Calculated properties

| Crystal | Symmetry | Case | Theory | Result |
|---|---|---|---|---|
| (110)-oriented Hf$_{2}$Se$_{3}$ surface | Cc, #9 | - | r²SCAN+rVV10 | surface energy σ 0.89 J m-2 |
| DyPdPb | P-62m | - | DFT (r2SCAN) | modulus of rigidity (G) 41 GPa; Young's modulus (Y) 108 GPa |
| (100)-oriented B1 LuTe surface | - | - | r²SCAN+rVV10 | surface energy σ 0.39 J m-2 |
| (105)-oriented α-ThSi2-type LaGe$_{2}$ surface | I4$_{1}$/amd, #141 | - | RPBE | hydrogen adsorption energy calculated with the RPBE functional 0.09 eV |
| ScO$_{2}$ | C2/m, #12 | - | DFT (r2SCAN) | B$_{0}$ 191 GPa |
| MgIrIn | Pmmm | (111) surface | DFT (r2SCAN) | work function 4.21 eV |
| K$_{2}$TeI$_{2}$Cl$_{4}$ | I4/m, #87 | - | r²SCAN+rVV10 | cell volume per atom 32.9 Å³/atom |
| CrNi14Ga | P4/mmm | - | DFT (r2SCAN) | B$_{0}$ 200 GPa |
| Y$_{4}$As$_{2}$O | I4/mmm, #139 | - | r²SCAN+rVV10 | modulus of rigidity (G) 48 GPa; Young's modulus (Y) 124 GPa |
| MgCdSeS | P3m1 | (11-20) surface | DFT (r2SCAN) | surface energy σ 0.42 J m-2 |
| HfCrCo | Amm2, #38 | - | DFT (r2SCAN) | B$_{0}$ 111 GPa |
| Lu$_{2}$MgTe$_{4}$ | P2/m, #10 | - | r²SCAN+rVV10 | B$_{0}$ 43 GPa |
| Ba$_{8}$Ag$_{7}$CuTe$_{8}$F$_{8}$ | I$\bar{4}$m2, #119 | - | r²SCAN+rVV10 | cell volume per atom 24.3 Å³/atom |
| GaZr4N3 | P63/mmc | - | DFT (r2SCAN) | B$_{0}$ 194 GPa |
| Zr3OsO | Cmcm | (150) surface | DFT (r2SCAN) | surface energy σ 1.82 J m-2 |
| (110)-oriented ZnScGaO$_{4}$ surface | Imma, #74 | - | DFT (r2SCAN) | ionization energy 5.83 eV |